Simulation summary

We ran r²SCAN on LaMg2Sn (space group P4/mmm) and found that its ΔH<sub>f</sub> is -0.4 eV per atom.
When monoclinic NaAuPaTe<sub>3</sub> (space group P2<sub>1</sub>/m, No. 11) is calculated with r2SCAN+rVV10, the ΔH<sub>f</sub> is -0.8 eV per atom.
When tetragonal Cu<sub>3</sub>Zn<sub>5</sub> (space group P4/mmm, No. 123) is calculated with r²SCAN, the ΔH<sub>f</sub> is -0.1 eV per atom.
We ran r²SCAN on orthorhombic Ag<sub>5</sub>In<sub>3</sub> (space group Cmmm, No. 65) and found that its ΔH<sub>f</sub> is 0.0 eV per atom.
We ran r²SCAN on cubic gadolinium dodecaboride (space group Fm-3m, No. 225) and found that its ΔH<sub>f</sub> is -0.3 eV per atom.
When orthorhombic TaZnGa (space group Amm2, No. 38) is calculated with r²SCAN, the ΔH<sub>f</sub> is -0.2 eV per atom.
When AlB2-type DyGa<sub>2</sub> is calculated with r²SCAN, the ΔH<sub>f</sub> is -0.8 eV per atom.
We ran r²SCAN on SrVSbO6 (space group P-31c) and found that its ΔH<sub>f</sub> is -2.4 eV per atom.
When triclinic C<sub>13</sub>H<sub>15</sub>IO<sub>4</sub> (space group P1, No. 1) is calculated with r2SCAN+rVV10, the ΔH<sub>f</sub> is -0.2 eV per atom.
When rhombohedral FrFe(CO<sub>3</sub>)<sub>2</sub> (space group R-3, No. 148) is calculated with r2SCAN+U, the ΔH<sub>f</sub> is -1.7 eV per atom.
When monoclinic WRuPt<sub>4</sub> (space group C2/m, No. 12) is calculated with r²SCAN, the ΔH<sub>f</sub> is -0.2 eV per atom.
When Pd2RuTe6 (space group Pnnm) is calculated with r2SCAN+rVV10, the ΔH<sub>f</sub> is -0.3 eV per atom.
When C26H32Cl2N4NiO2 (space group P-1) is calculated with r2SCAN+rVV10, the ΔH<sub>f</sub> is -0.2 eV per atom.
We ran r²SCAN on orthorhombic V<sub>5</sub>Fe<sub>6</sub>Al (space group Immm, No. 71) and found that its ΔH<sub>f</sub> is -0.1 eV per atom.
We ran r²SCAN on cubic Nd<sub>3</sub>Cu<sub>3</sub>Sb<sub>4</sub> (space group I-43d, No. 220) and found that its ΔH<sub>f</sub> is -0.9 eV per atom.
When monoclinic lead titanium oxide (space group C2/c, No. 15) is calculated with r²SCAN, the ΔH<sub>f</sub> is -2.5 eV per atom. In the lab, PbTiO3 (distorted CaTiO3 type, P4mm) shows a formation enthalpy of -286.5 kcal/mol, or -2.485 eV/atom (298 K).